* Pb₄SnSe₅ (I4/mmm): SevenNet-l3i5 (machine-learned potential) shear modulus (Hill average) 21.38 GPa, Young's modulus (Hill average) 55.50 GPa, elastic constant C11 73.14 GPa, elastic constant C12 47.45 GPa, elastic constant C13 16.64 GPa, elastic constant C33 103.7 GPa
* PtSeS (P3m1): vdW-DF-cx density of states within about 0.4 eV of the Fermi level 0.133 states/eV per atom
* (0001)-oriented 4H-germanium surface, H-terminated 6.6 Å slab: PBEsol ionization energy 4.59 eV
* Al4BAs5 (Cm), neutral Al vacancy (site 4 of 4), 30-atom cell, from the pure elements: PBE formation energy 3.41 eV
* tantalum hemicarbide, thin film exposing the (101̄0) face, about 8 Å thick, with niobium in place of the outermost tantalum: PBEsol work function 3.33 eV
* indium arsenide (I4̄m2): RPBE+D3 density of states within about 0.4 eV of the Fermi level 0.400 states/eV per atom
* (101̄0)-oriented V₂N₃ surface (P3̄m1), 9.6 Å thick film: PBEsol mean distance to the nearest neighbour 1.698 Å, distance between the film's outermost nuclei 8.306 Å, shortest distance between two atoms 1.286 Å
* PtPd₂ (P3̄m1), neutral platinum vacancy (VPt), simulation box of 24 atoms: PBE (remark: doubtful) density of states within about 0.4 eV of the Fermi level 1.550 states/eV per atom